DFT results

clean (100)-oriented TiN surface, surface Ti atom (bonded to 5 N and H; 0.2 Å below the adsorbate-free surface's top heavy atom) beside the adsorbed product of the step Ta(NtBu)(NEt2)3 → Ta(NtBu)(NEt2)2* + NEt2*, areal coverage of 0.86 per square nanometer / r²SCAN ΔSCF on r²SCAN+rVV10 geometries (remark: its lab check passed, but had no case like this; its calibration, in a metal, may not carry over; the product may have lower forms) / Ti 2p3/2 binding energy (referenced to the Fermi level, calibrated to one measured line) 454.70 eV
clean (101)-oriented anatase-type TiO2 surface, surface Ti atom (bonded to 5 O, and to Cl of the adsorbate; 0.8 Å below the adsorbate-free surface's top heavy atom; one of 2 alike) beside intact adsorbed MoOCl4, areal coverage of 0.86 per square nanometer / r²SCAN ΔSCF on r²SCAN+rVV10 geometries (remark: its lab check passed, but had no case like this; partly dissociated, with a bond stretched by over 18%; its calibration, in a metal, may not carry over; at best metastable, as a reacted form is lower; less sure for a transition metal in a compound) / E_B(Ti 2p3/2) (adsorbate-free surface E_vac = 0, calibrated to one experimental line) 463.27 eV
monoclinic HfO2(010) slab contacted on both sides by TiN(001), with a surplus of 7.5 O atoms nm⁻², Ti atom (bonded to 3 O at 1.85 to 2.17 Å, 3 N at 2.05 to 2.63 Å and 1 F at 2.47 Å; bonded to the added F; 0.9 Å outside the electrode's outer plane) at interstitial F (0.6 Å outside the electrode's outer plane) in a stack / LAK ΔSCF on r²SCAN geometries (remark: atoms' shifts narrowly missed their lab check; one small model of the interface; includes a wider rearrangement of the stack; atoms move off their sites) / Ti 2p3/2 BE (vs. E_F, calibrated to one measured line) 456.31 eV / Ti 2p binding energy shift with respect to the average peak position within the electrode without the defect 1.29 eV